First-principles data

Q: What does r2SCAN give for a $\mathrm{Fe_{Ni}}$ center (next to 5 Co, 4 Ni and 3 Pd) in Co-Pd-Ni compound Co$_4$Pd$_3$Ni$_3$ [Cm, No. 8] (substitution level 1/9)?
A: The density of states N(E) averaged over approximately E$_F$ ± 0.4 eV is 0.925 states/eV per atom, the spin polarisation in the vicinity of the Fermi level is -71.42 %, the total spin magnetic moment of the cell is 35.1 μB and the maximum spin magnetic moment on a single atom is 3.217 μB.

Task: estimate the HSE06 result for the scandium gallium nitride Sc$_6$Ga$_2$N [Fm$\bar{3}$m, No. 225].
Answer: density of states N(E) averaged over approximately E$_F$ ± 0.4 eV 0.707 states/eV per atom

Task: estimate the r2SCAN result for a neutral $\mathrm{Sn_{Ni}}$ center in Y-Ni-Sn compound Y$_{12}$Ni$_6$Sn [Im$\bar{3}$, No. 204] (supercell size: 38 atoms).
Answer: density of states N(E) averaged over approximately E$_F$ ± 0.4 eV 0.751 states/eV per atom

Task: estimate the r2SCAN+SOC result for a $\mathrm{Zr_{Ta}}$ center (next to 6 Nb, 6 Ta and 2 W) in Ta-Nb-W compound Ta$_5$Nb$_5$W$_2$ [C2/m, No. 12] (substitution level 1/15).
Answer: density of states N(E) averaged over approximately E$_F$ ± 0.4 eV 1.134 states/eV per atom

Task: estimate the r2SCAN+SOC result for a $\mathrm{Cu_{Pd}}$ center in Ca-Pd-Ag-Zn compound CaPdAgZn [R3m, No. 160] (substitution level 1/8).
Answer: density of states N(E) averaged over approximately E$_F$ ± 0.4 eV 0.383 states/eV per atom

Task: estimate the r2SCAN+SOC result for a neutral $\mathrm{Sn_{Te}}$ center (next to 1 Ag, 2 In and 3 Sn) in silver tin indium telluride AgSn$_2$InTe$_4$ [P2/m, No. 10] (supercell size: 32 atoms).
Answer: density of states N(E) averaged over approximately E$_F$ ± 0.4 eV 0.354 states/eV per atom

Task: estimate the HSE06 result for Ta substituting for Ti (14-fold site) in Ti2Ni2Cu2InAl [P-4m2] (1 in 8).
Answer: density of states N(E) averaged over approximately E$_F$ ± 0.4 eV 0.296 states/eV per atom

Q: What does PBEsol give for a neutral $\mathrm{Au_{Ga}}$ center (5-fold site) in barium gold gallium germanide Ba$_2$AuGa$_3$Ge$_4$ [P$\bar{4}$m2, No. 115] (supercell size: 40 atoms)?
A: The density of states N(E) averaged over approximately E$_F$ ± 0.4 eV is 0.327 states/eV per atom.

Q: What does rVV10 give for the mercury bismuth arsenide HgBiAs [P3m1, No. 156]?
A: The density of states N(E) averaged over approximately E$_F$ ± 0.4 eV is 0.262 states/eV per atom.

Task: estimate the vdW-DF2 result for a $\mathrm{Pb_{Ge}}$ center in strontium magnesium iridium germanide SrMgIrGe$_2$ [I$\bar{4}$m2, No. 119] (substitution level 1/10).
Answer: density of states N(E) averaged over approximately E$_F$ ± 0.4 eV 0.559 states/eV per atom

Task: estimate the LDA result for a neutral $\mathrm{V_{Se}}$ center in potassium scandium bismuth selenide K$_2$Sc$_2$Bi$_2$Se [I4/mmm, No. 139] (supercell size: 35 atoms).
Answer: density of states N(E) averaged over approximately E$_F$ ± 0.4 eV 0.382 states/eV per atom

Task: estimate the PBEsol result for a $\mathrm{Lu_{Y}}$ center in Ca-Y-Al compound CaY$_2$Al$_9$ [R$\bar{3}$m, No. 166] (substitution level 1/8).
Answer: density of states N(E) averaged over approximately E$_F$ ± 0.4 eV 0.455 states/eV per atom

Q: What does rev-vdW-DF2 give for a neutral $\mathrm{V_{W}}$ center (site 1 of 3) in W$_3$NbS$_7$Se [P3m1, No. 156] (supercell size: 36 atoms)?
A: The density of states N(E) averaged over approximately E$_F$ ± 0.4 eV is 0.376 states/eV per atom.

Q: What does BEEF-vdW give for Ta2NbB6 [P-31m]?
A: The density of states N(E) averaged over approximately E$_F$ ± 0.4 eV is 0.332 states/eV per atom.

Q: What does rev-vdW-DF2 give for Al4N2PAs [P3m1]?
A: The density of states N(E) averaged over approximately E$_F$ ± 0.4 eV is 0.049 states/eV per atom.

Task: estimate the rev-vdW-DF2 result for a neutral $\mathrm{Pd_{In}}$ center in Pd-Cu-In compound PdCu$_4$In [F$\bar{4}$3m, No. 216] (supercell size: 24 atoms).
Answer: density of states N(E) averaged over approximately E$_F$ ± 0.4 eV 0.388 states/eV per atom